| Formula | System | Theory | Remark | Result |
|---|---|---|---|---|
| chlorine atom bound to the bare rhodium(111) surface | coverage 1.01 per nm² | vdW-DF2 | - | shortest bond from adsorbate Cl to surface Rh 2.54 Å |
| Sm-doped m-Hf0.5Zr0.5O2 (P21/c), 12.5 cat% Sm, with 3.12% compensating O vacancies | stress-free, one quasi-random Hf14Zr14Sm4O62 cell | LDA | - | mean static permittivity (at fixed strain) 18.4; lowest principal static permittivity (at fixed strain) 15.7; middle principal static permittivity (at fixed strain) 18.9; highest principal static permittivity (at fixed strain) 20.5 |
| low-density a-InGaZnO4 model with ρ = 5.24 g·cm⁻³ | Zn atom (bonded to 4 O; 3.99 Å from the defect) at interstitial H (charge -1; as a hydroxyl; nearest metals Zn at 2.6 Å, In at 2.7 Å, In at 2.7 Å, Ga at 3.0 Å and Ga at 3.3 Å) | HSE06 on r2SCAN geometries | such values missed their lab check; a learned potential made the glass; metals trap two of the electrons, and in HSE06 such forms are almost never as stable as charge +1; includes a lasting rearrangement of the glass | quadrupole coupling C_Q of ⁶⁷Zn -23.8 MHz |
| nickel–cesium neutral-atom pair in isolation | lowest electronic state found, head-on collision, by centre-of-mass energy | scalar-relativistic MP2 | not checked against measurements | distance of closest approach (at 30 eV) 1.337 Å; distance of closest approach (at 100 eV) 1.089 Å; distance of closest approach (at 300 eV) 0.870 Å; distance of closest approach (at 1000 eV) 0.636 Å |